| Crystal | Space group | Case | Theory | Remark | Result |
|---|---|---|---|---|---|
| CaRuO3 | Cmcm | In substituting for Ru, 1 in 6 | r2SCAN+SOC | - | density of states N(E) averaged over approximately E$_{F}$ ± 0.4 eV 0.625 states/eV per atom |
| C1 Co1 Pd1 Y2 | P4/mmm, No. 123 | - | TASK | - | density of states N(E) averaged over approximately E$_{F}$ ± 0.4 eV 0.416 states/eV per atom |
| Mo3 P8 Ta3 W2 | Pm, No. 6 | neutral tungsten antisite on the tantalum site (site 2 of 3), 32 atoms per supercell | HSE06 hybrid DFT | - | density of states N(E) averaged over approximately E$_{F}$ ± 0.4 eV 0.340 states/eV per atom |
| Mo5 Nb1 W2 | I4/mmm, No. 139 | neutral vacancy on the molybdenum sublattice (next to 2 Mo, 2 Nb and 4 W), 32 atoms per supercell | r2SCAN+SOC | - | density of states N(E) averaged over approximately E$_{F}$ ± 0.4 eV 0.523 states/eV per atom |
| Ga2 In2 V1 | Fmmm, No. 69 | - | r2SCAN meta-GGA | - | density of states N(E) averaged over approximately E$_{F}$ ± 0.4 eV 0.526 states/eV per atom; spin polarization around the Fermi energy -34.07 %; max. atomic spin moment m$_{s}$ 0.868 μB; mixing energy relative to VGa$_{4}$ and VIn$_{4}$ in the Im$\bar{3}$m structure 14.94 meV atom⁻¹ |
| Ba1 Sr4 Zn1 | P4/mmm, No. 123 | - | GGA-PBEsol | - | density of states N(E) averaged over approximately E$_{F}$ ± 0.4 eV 1.225 states/eV per atom |
| Ag3 Ca4 Ge1 | R$\bar{3}$m, No. 166 | neutral vacancy on the calcium sublattice (8-fold site), 32 atoms per supercell | GGA-PBEsol | - | density of states N(E) averaged over approximately E$_{F}$ ± 0.4 eV 0.443 states/eV per atom |
| Co5 Hf1 | F$\bar{4}$3m, No. 216 | copper dopant on a cobalt site (16-fold site), substituted fraction x = 1/20 | DFT-LDA | - | density of states N(E) averaged over approximately E$_{F}$ ± 0.4 eV 1.355 states/eV per atom; spin polarization around the Fermi energy -64.17 %; total magnetization of the cell 23.75 μB; max. atomic spin moment m$_{s}$ 1.635 μB |
| NaPd3Ge2 | Imma | Co substituting for Pd (site 2 of 2), 1 in 18 | HSE06 hybrid DFT | - | density of states N(E) averaged over approximately E$_{F}$ ± 0.4 eV 0.201 states/eV per atom |
| Sc5 Si2 Te1 | Fmmm, No. 69 | phosphorus dopant on a tellurium site, substituted fraction x = 1/4 | r2SCAN+SOC | - | density of states N(E) averaged over approximately E$_{F}$ ± 0.4 eV 1.149 states/eV per atom |
| Co1 Ir2 Ru1 | I$\bar{4}$m2, No. 119 | platinum dopant on a ruthenium site, doped with 12.5% platinum | GGA-PBEsol | doubtful | density of states N(E) averaged over approximately E$_{F}$ ± 0.4 eV 1.192 states/eV per atom; spin polarization around the Fermi energy -1.18 %; total magnetization of the cell 0.302 μB; max. atomic spin moment m$_{s}$ 0.892 μB |
| Ag2 Ga1 Sc4 Zn1 | R$\bar{3}$m, No. 166 | hafnium dopant on a scandium site (next to 4 Ag, 3 Ga and 1 Zn), substituted fraction x = 1/16 | HSE03 | - | density of states N(E) averaged over approximately E$_{F}$ ± 0.4 eV 0.611 states/eV per atom |
| Sb3 Zn1 Zr5 | P6$_{3}$/mcm, No. 193 | cadmium dopant on a zinc site, substituted fraction x = 1/4 | r2SCAN meta-GGA | - | density of states N(E) averaged over approximately E$_{F}$ ± 0.4 eV 0.485 states/eV per atom |
| 1T-vanadium(IV) selenide | - | antimony dopant on a selenium site, substituted fraction x = 1/18 | DFT-LDA | - | density of states N(E) averaged over approximately E$_{F}$ ± 0.4 eV 0.752 states/eV per atom; spin polarization around the Fermi energy 3.50 %; total magnetization of the cell 3.667 μB; max. atomic spin moment m$_{s}$ 0.798 μB |
| Au4 Ge3 Sr2 Zn1 | P$\bar{4}$m2, No. 115 | neutral vacancy on the gold sublattice (site 3 of 3), 30 atoms per supercell | r2SCAN meta-GGA | - | density of states N(E) averaged over approximately E$_{F}$ ± 0.4 eV 0.380 states/eV per atom |
| Mo4 Ta1 W3 | Pmmm, No. 47 | rhenium dopant on a molybdenum site (next to 8 W), substituted fraction x = 1/16 | GGA-PBEsol | - | density of states N(E) averaged over approximately E$_{F}$ ± 0.4 eV 0.482 states/eV per atom |